First-principles data

Ta2Ir [I4/mmm], +2% uniaxial strain along [001] by MN12-L → theoretical band gap 0.00 eV